Calculated properties

According to r2SCAN+rVV10, La2SbSe [R-3m] has a formation energy of -1.90 eV per atom.

At the r²SCAN level, ZnRh4Ca2Sb3 [P-4m2] shows a colour CIELAB (L*) of 78, a colour CIELAB (a*) of 0.00, a colour CIELAB (b*) of 5 and a colour CIELAB (C*) of 5.

At the r2SCAN+rVV10 level, C17H11NO [Pc] shows a nearest neighbours (C–H) of 1.08 Å, a nearest neighbours (C–N) of 1.16 Å, a nearest neighbours (C–C) of 1.36 Å and a nearest neighbours (C–O) of 1.36 Å.

At the r2SCAN+rVV10 level, PuIBrF [R3m] shows a magnetisation of 0.53 T.

At the r²SCAN level, ordered Hg0.5Zn0.5S [Cm] shows an elastic constant (C46) of 7.6 GPa.

According to r²SCAN, InRh5Sc2 [Pbam] has a field gradient Vzz (Sc) of -0.44 ×10²¹ V/m², a field gradient's asymmetry (Sc) of 0.27, a quadrupole coupling size (Sc) of 2.34 MHz, a highest NQR line (Sc) of 0.497 MHz, a field gradient Vzz (In) of 4.36 ×10²¹ V/m² and a field gradient's asymmetry (In) of 0.31.

At the r²SCAN level, YHfGe [I4/mmm] shows a nearest neighbours (Hf–Ge) of 2.88 Å and a nearest neighbours (Y–Ge) of 3.05 Å.

At the r2SCAN+U+rVV10 shifted to the HSE06 gap level, AuMnBr6 [C2/m] shows a refractive index at 589 nm (at 31° from a) of 1.75, a refractive index at 589 nm (along b) of 3.63 and a refractive index at 589 nm (at 20° from c) of 3.85.

According to r2SCAN+rVV10, ZrPdBaTe3 [P2_1/m] has a nearest neighbours (Pd–Te) of 2.67 Å, a nearest neighbours (Zr–Te) of 2.78 Å and a nearest neighbours (Ba–Te) of 3.43 Å.

According to r2SCAN+rVV10, NbAgBaSe4 [P2_1/m] has a band centre from the valence band top (filled shells, Se 4p) of -2.24 eV.

At the r2SCAN+rVV10 shifted to the HSE06 gap level, ErGdH2I4 [P-6m2] (remark: 4f levels left out) shows an onset of direct absorption at 1 per μm of 4.21 eV, a computed onset above band gap of 0.55 eV, an onset of direct absorption at 10 per μm of 4.71 eV, a direct absorption at 589 nm of 0.00 per μm and an efficiency of an ideal solar cell 0.5 μm thick by direct absorption of 0.1 %.

According to r²SCAN, ZnPd6Sr2As [C2/m] has a states at the Fermi level of 0.32 per eV per atom.

At the r²SCAN level, Sn2NiY [Pnma] shows a volume of 21.6 Å³ per atom.

According to r²SCAN, Pd6Zn5 [Immm] has a mean Bader charge (Pd) of -0.40 e and a mean Bader charge (Zn) of 0.47 e.

According to r²SCAN, Ca3NiAl3Si2 [P-62m] has a field gradient Vzz (Ca) of -0.74 ×10²¹ V/m², a field gradient's asymmetry (Ca) of 0.29, a quadrupole coupling size (Ca) of 0.731 MHz, a highest NQR line (Ca) of 0.155 MHz, a field gradient Vzz (Ni) of 3.30 ×10²¹ V/m² and a field gradient's asymmetry (Ni) of 0.00.

According to r2SCAN+U, YCoO3 [Pnma] has an electrons per atom (filled shells, Y 4d) of 1.2, a band centre from the valence band top (filled shells, Y 4d) of -3.06 eV, an electrons per atom (filled shells, Co 3d) of 7.1, a band centre from the valence band top (filled shells, Co 3d) of -2.17 eV, an electrons per atom (filled shells, O 2p) of 5.0 and a band centre from the valence band top (filled shells, O 2p) of -2.59 eV.